decomposition SiH3CH2CHCH2* → SiH2CH2CHCH2* + H* over Si-terminated IrSi(011), indexed with b < a < c by harmonic transition-state theory on optB88-vdW//rev-vdW-DF2 (remark: the same calculation in rev-vdW-DF2 missed its lab check on barriers; a pose with a barely broken bond is lower; it probably has a faster way to split) → log₁₀ of the forward rate constant kf (s⁻¹) at 200 °C 7.7, log₁₀ of the forward rate constant kf (s⁻¹) at 300 °C 8.4, log₁₀ of the forward rate constant kf (s⁻¹) at 400 °C 8.9
W(110) + 3.5 Cl nm⁻² (terrace), etch step *WO + *Cl → WOCl(g) (the W is an adatom, and takes Cl from the terrace), in-plane supercell area: 1.13 nm2 by r2SCAN+rVV10 (remark: the open-shell product is less sure) → ΔZPE of reaction with the products at infinite separation -0.05 eV
one Re adatom on free-standing graphene with a ring vacancy, i.e. six atoms of one hexagon missing by r2SCAN+rVV10 (remark: this method missed its lab check) → energy at the most stable site relative to bulk Re -0.33 eV, most favorable site energy, adatom on the perfect sheet as reference -8.12 eV
SiO2/Si0.75Ge0.25(001) stack with the Si0.75Ge0.25 coherently strained to silicon, Si atom (bonded to 3 Si at 2.34 to 2.39 Å and 1 As at 2.42 Å; bonded to the added As; 2.0 Å into the Si0.75Ge0.25 from the interface) at a Si dangling bond (backed by three Si) with As in place of the Si (charge 0; 0.6 Å into the Si0.75Ge0.25 from the interface) in a stack by r2SCAN ΔSCF on HSE06 geometries (remark: atoms' shifts narrowly missed their lab check; one small model of the interface; the alloy is an ordered stand-in; the frozen core made Si's shifts 12% too large in test molecules) → Si 2p binding energy shift referenced to the average in the interior of defect-free Si0.75Ge0.25 0.21 eV
5-layer stack of MoS2 in AbA BcB CaC AbA CaC stacking, registry given bottom first, anions in caps by LDA (remark: not checked against measurements; the LDA lacks long-range dispersion) → binding energy per interface between layers 12.60 meV/Å^2
one Na interstitial in carbon-doped oxide (SiCOH) with a methyl-to-Si ratio of 1/3, q = +1, cell-to-cell mean by RPA on r2SCAN's orbitals (remark: not checked against measurements; the glass is a bond-switching model; from 1 of 3 cells) → correction to the r2SCAN barrier for migrating 10 Å from the lowest-energy site 0.02 eV
SiHF2-SiH3 + CH3CO3H reaction (aqueous Si-Si oxidation, cluster model of Si), 3 more waters included explicitly, 1 mol dm⁻³ etchant, oxidation proceeds stepwise by r2SCAN-D4/SMD//B3LYP-D4 (remark: this method missed its lab check; in ωB97M-V/SMD it lies below a neighboring minimum, so is no barrier from that side) → ΔG‡(TS1) vs. separated reactants (Si–O formation + H transfer, 25 °C) 20.4 kJ/mol
reaction 9 Cu(P(CH3)3)Cp(g) + 13 [Al(CH3)2Cl]2(g) → Cu9Al4(s) + 9 AlCp(g) + 13 Al(CH3)Cl2(g) + 9 P(CH3)3(g) + 39 CH3(g) by rev-vdW-DF2 (remark: this method missed its lab check, putting depositions too far uphill) → ZPE-uncorrected reaction energy (electronic energies only) 89.47 eV, ΔrG at 200 °C, pi = 1 bar for every gas 51.34 eV, ΔrG at 300 °C, pi = 1 bar for every gas 44.46 eV, ΔrG at 400 °C, pi = 1 bar for every gas 37.68 eV
the aqueous cleavage of the Si-Si bond of SiH2(SiH3)-SiH3 (a cluster model of silicon) by HF with HCl, 3 further explicit waters, etchant at 1 mol/L, its parts already together, direct path with no adduct by ωB97M-V/SMD//B3LYP-D4 (remark: this method missed its lab check; the change with temperature is unreliable) → Gibbs free energy of activation ΔG‡ at 80 °C for the greatest climb from the reactants or any previously reached minimum 141.7 kJ/mol, log10 of the Eyring rate constant per bond (s⁻¹) at 80 °C and 1 M preassociated etchant -8.1
an isolated pair of neutral C and P atoms, lowest electronic state found, head-on collision, by centre-of-mass energy by scalar-relativistic MP2 (remark: not checked against measurements) → distance of closest approach at 1 eV 1.205 Å, distance of closest approach at 3 eV 1.167 Å, distance of closest approach at 10 eV 1.077 Å, distance of closest approach at 30 eV 0.931 Å, distance of closest approach at 100 eV 0.692 Å, distance of closest approach at 300 eV 0.4738 Å
aqueous equilibrium [GeCl3(OH)2]⁻ + Cl⁻ + H⁺ ⇌ [GeCl4(OH)(H2O)]⁻ by PBE0-D3(BJ)/SMD//B3LYP-D4 with no outer waters and a literature proton hydration energy (remark: not checked against measurements, and ωB97M-V/SMD's mean absolute error on binding constants is 8.1 log units) → log10(Keq) at T = 25 °C -0.3
α-aluminum trifluoride, Sb_Al center by r2SCAN → unpaired-electron count n_unp at a net charge of +2 0.0, unpaired-electron count n_unp at a net charge of +1 1, unpaired-electron count n_unp at a net charge of 0 0.0, unpaired-electron count n_unp at a net charge of -2 0.0, local magnetic moment on the Sb atom in charge state +1, within its PAW sphere 0.37 μB